Calculated properties

Within r²SCAN+rVV10, AlSiTe [R3̄m] is found to have an average volume per atom of 27.1 Å3/atom.

Within r²SCAN, Rb3BiV2O8 [P-3m1] is found to have an average volume per atom of 17.9 Å3/atom.

Within r²SCAN, Ag₂PdBr₆ [C2] is found to have an average volume per atom of 28.0 Å3/atom.

Within r²SCAN, CsRbO [Pnma] is found to have an average volume per atom of 28.8 Å3/atom.

ScPt₂Ge [Cmcm] was studied in r²SCAN, where its average volume per atom equals 16.6 Å3/atom.

Within optB86b-vdW, BaBO₂Cl [P2₁] is found to have an average volume per atom of 18.7 Å3/atom.

Within GGA-PBE, InAlO₃ [P6₃/mmc] is found to have an average volume per atom of 11.2 Å3/atom.

K2Co2W2O9 [I4/mmm] was studied in r²SCAN, where its average volume per atom equals 12.7 Å3/atom.